At the r2SCAN+rVV10 level, an interstitial C atom (C_i) in cristobalite-like germanium diselenide (I-42d) shows a QTAIM charge of the C atom with the defect in the +2 charge state of -0.80 e, a QTAIM charge of the C atom with the defect in the +1 charge state of -1.03 e, a QTAIM charge of the C atom with the defect in the 0 charge state of -1.04 e, a QTAIM charge of the C atom with the defect in the -1 charge state of -1.13 e and a QTAIM charge of the C atom with the defect in the -2 charge state of -1.17 e.
According to r²SCAN, W incorporated on the In sublattice (W_In) in InGaZnO4 (IGZO) (P2/m) (cations ordered, In site, first shell of 6 O with mean distance 2.19 Å, m_tot = 1 μB at q = +2 and 2 μB at q = +1) (remark: one charge would lose its carrier to a band; such barriers missed their lab check, and real ones can be far lower) has a classical barrier to hole trapping by the defect in charge state +1, from configuration-coordinate curves of 0.31 eV.
According to rev-vdW-DF2//r2SCAN+rVV10, the reaction [C2H3O2]* + HfCp(OMe)3 → OMe* + [C2H3O2]Hf(C5H5)(OMe)2* (HfCp(OMe)3 = (cyclopentadienyl)trimethoxohafnium) at a full inhibitor layer of acetic acid (bound by AcOH → C2H3O2* + ½ H2; 7.6 per nm²) on pristine Ru(0001) (1.57 nm² of surface per supercell) (remark: not checked against measurements; from a constrained structure, not a true saddle; its electronic state is in doubt) has a transition-state energy relative to the separated reactants of 4.94 eV and a reaction barrier from the adsorbed state of 5.38 eV.
At the rev-vdW-DF2 on r2SCAN+rVV10 geometries level, the reaction Si-C + NH3 → Si-NH2 + H-C of one molecule with one Si-C bond in Si28B24N54C8H10 model of amorphous SiBCN with 8 at.% hydrogen (at one 1.77 Å bond picked for a low transition state and for a low product, with the attacked Si bonded to 2 N and 1 C, and the leaving C to 1 B and 2 Si at angles of 110° and 117° to the bond) (remark: not checked against measurements; the glass is a bond-switching model; this glass's gap and easiest reactions may be those of defects) shows an insertion energy of the intact molecule from the gas phase to a site beside the bond in the empty glass of -1.70 eV.
According to r²SCAN, Co incorporated on the C sublattice (Co_C) in Mo2C (dimolybdenum carbide) (Pbcn) (remark: not checked against measurements) has a solution energy of Co relative to bulk Co and diamond of 4.05 eV.
At the GGA-PBEsol level, polar orthorhombic (Pca21) ZrO2 with Ge on 6.25% of the cation sites, with the dopants filling adjacent cation planes in turn, normal to the polar phase's c axis (stress-free, Zr30Ge2O64 cell) (remark: not checked against measurements) shows a lattice parameter a of 5.277 Å, a b-axis length of 5.037 Å and a c of 5.059 Å.
According to one-shot HSE06 on r2SCAN+rVV10 orbitals and geometries, a free-standing (110) film of 7 cation layers cut from zinc blende (F-43m) GaN (indexed on a 4.5 × 4.5 × 4.5 Å cell, bare) (remark: not checked against measurements) has a surface energy (mean of both faces) of 1.94 J/m², an E_rel (ref. bulk WZ, P63mc) of 512.9 meV per cation and an energy of the crystal that it was cut from relative to the bulk wurtzite (P63mc) phase of 17.9 meV per cation.
At the ωB97X-D3(BJ) level, HfCl4 + HI → HfCl3I + HCl (gas-phase protonolysis) shows a R_Hf–Cl (reacting bond in reactant 1) of 2.31 Å, a first-reactant Mayer bond order for the Hf–Cl bond that undergoes reaction of 1.17, a Hirshfeld stockholder charge of the first reactant's hafnium atom of 0.66 e, a H–I interatomic distance for the bond undergoing reaction in the second reactant of 1.61 Å and a Mayer's bond order for the reacting hydrogen-iodine bond in the second-listed reactant of 0.99.
According to one-shot HSE06 on r2SCAN+rVV10 orbitals and geometries, a vacuum-separated ZrO2 (111) slab containing 2 cation layers and constructed from the monoclinic structure (space group P21/c) (surface oxygen replaced by fluorine (2 F per O), 4 O exchanged per side per 49 Å²) (remark: this method missed its lab check; the k-mesh can miss a band edge) has an IE from the bulk valence band edge (two-face mean) of 10.75 eV.
According to ωB97M-V/SMD//B3LYP-D4, the third intermediate in the aqueous cleavage of the Sn-O bond of Sn(CH3)(OH)2-OSn(OH)2CH3 (a cluster model of a tin-oxo resist) by two HF (3 further explicit waters, etchant at 1 mol/L, its parts already together, a path on which the metal first binds the new group; at this point: with the bond whole and a new group other than water on the metal) has a Sn-O Wiberg bond order (bond to the leaving group) of 0.67, a partial charge on the central Sn from IAO population analysis of 1.89 e and an IAO charge on the leaving O of -1.04 e.
According to RPBE//rev-vdW-DF2, the reaction Ir(MeCp)* + O* → Ir* + cyclo[C(CH3)(O)CHCHCHCH]* on Ir(211) (remark: this method puts whole depositions too far uphill) has a ΔE_rxn (species adsorbed separately) of 1.07 eV.
According to r2SCAN+rVV10, HfCl4 adsorbed on fluorinated wurtzite ZnO(0001), with 5.6 bridging F per nm² (coverage 0.92 per nm², intact) (remark: the slab has an unscreened polarization field; a bond of the surface opens) has a d_min(Cl_ads-Zn_surf) of 2.33 Å, a d_min(Hf_ads-F_surf) of 2.05 Å and a maximum change in Hf–Cl bond length upon adsorption of 0.310 Å.